DFT results

| Formula | Symmetry | System | Theory | Remark | Result |
|---|---|---|---|---|---|
| rutile-type iron(II) fluoride | - | strained +1.12% in shear between [110] and [001] | DFT-PBE | - | calculated energy gap 0.42 eV |
| Eu2SrAlP3 | Cmce | - | PBE+U | - | largest single-site spin moment (m_max) 6.730 μ_B |
| hexagonal Cr3N4W | P-6m2 | (11-20) plane strained biaxially by -1.6% | DFT-PBE | doubtful | volume per atom 8.6 A^3/atom |
| tetragonal niobium dioxide (NbO2) | I41/a | -2.4% [001] uniaxial strain | DFT-r2SCAN | - | strain energy per atom 6.436 meV atom⁻¹; applied uniaxial stress (σ > 0 for tension) -7.175 GPa |
| orthorhombic Fe2MnNi2Pt3 | Cmmm | - | PET-OMat-S (machine-learned potential) | - | ΔHf -0.19 eV per atom |
| LaBiSc2O6 | P4/mmm | - | DFT-PBE | - | ρ 6.540 g cm⁻³; ⟨dNN⟩ 2.204 Å; a 4.077 Å; unit cell dimension c 8.155 Å; average distance from the Sc site to its 6 nearest neighbors 2.039 Å |
| hexagonal ordered In0.5Ga0.5S | P-6m2 | - | PET-OMAD-S+D3(BJ) (machine-learned potential) | - | volume per atom 22.4 A^3/atom |
| trigonal Mo3N4Ta | P-3m1 | with the lattice vectors of VMo3N4 | DFT (LDA) | - | D(E) averaged from about 0.2 eV below to about 0.2 eV above EF 0.335 states/eV per atom |
| W2Mo2SSe7 | Pm | +4.5% biaxial strain in the (001) plane, other dimensions held | r2SCAN+rVV10 | - | calculated lowest direct band-gap energy E_dir 0.981 eV |
| orthorhombic zirconium diarsenide (ZrAs2) | Pnma | strained +4.5% in shear between [100] and [010] | DFT-PBE | - | calculated energy gap 0.00 eV |
| trigonal ordered Ge1.5Si1.5N4 | P31c | - | DFT-r2SCAN | - | a 7.957 Å; unit cell dimension c 5.785 Å; ρ 4.336 g cm⁻³; ⟨dNN⟩ 1.760 Å; shortest N–neighbor distance in the first coordination shell 1.732 Å; maximum first-shell bond length around nitrogen 1.863 Å |
| half-Heusler BiFeNb | F-43m | - | DFT-PBEsol | - | static relative permittivity 46.2 |